SCAN run on PtHf₂Se₆ (space group P3̄m1) (remark: doubtful: it includes the strain energy of another functional's geometry) finished: formation enthalpy = -1.16 eV atom⁻¹
PBEsol run on Bi₃Ru₂Co₄Mn₃ (space group Imm2) finished: formation enthalpy = 0.30 eV atom⁻¹
LDA run on HfTa3N4 (space group Pmmm) finished: formation enthalpy = -1.53 eV atom⁻¹
LDA run on ordered Hf₀.₅Zr₀.₅RuP (space group P4̄m2) (remark: doubtful: it includes the strain energy of another functional's geometry) finished: formation enthalpy = -0.63 eV atom⁻¹
OFR2 run on In3Al2Sb2As3 (space group R3m) finished: formation enthalpy = -0.27 eV atom⁻¹
HSE06 run on TiLa₂CaO₆ (space group C2/m) finished: formation enthalpy = -3.39 eV atom⁻¹
r²SCAN run on GaFrS₂ (space group C2/c) finished: formation enthalpy = -1.24 eV atom⁻¹
PET-MAD-S 1.6 (machine-learned potential) run on ordered BaGa₂Se₁.₅S₀.₅Te₂ (space group Pm) finished: formation enthalpy = -1.13 eV atom⁻¹
rSCAN run on Zn₂Si (space group P3̄m1) finished: formation enthalpy = 0.28 eV atom⁻¹
r²SCAN run on ordered Hg₀.₂₅Zn₀.₇₅S₀.₂₅Te₀.₇₅ (space group R3m) finished: formation enthalpy = -0.49 eV atom⁻¹
LDA run on ordered Cs₀.₅Li₀.₅Cl (space group P4/nmm) finished: formation enthalpy = -2.23 eV atom⁻¹
HSE06 run on ordered NaGa₀.₅Al₀.₅O₂ (space group I4̄) finished: formation enthalpy = -2.29 eV atom⁻¹